Simulation summary

Formula & Symmetry & Method & Result \\
\hline
C9H9NO5S & P-1 & r²SCAN+rVV10 & magnitude of e²qQ/h at the S site 13.0 MHz; highest nuclear quadrupole resonance frequency of sulfur 6.52 MHz \\
AuRu$_2$Ta & P4/mmm & DFT (r2SCAN) & resistivity–mean free path product along the worst axis 14.4 ×10⁻¹⁶ Ω m² \\
Hf$_3$N$_6$Sc$_2$Ti & C2/m & DFT (r2SCAN) & atomic volume 11.2 Å³/atom \\
AlNb$_{12}$Sn$_3$ & Pmmm & DFT (r2SCAN) & modulus of rigidity 39.0 GPa; Young's modulus E 109 GPa; Poisson's ratio 0.39; density 8.47 g/cm³; bulk modulus of elasticity 169 GPa; universal elastic anisotropy (A$_U$) 0.48 \\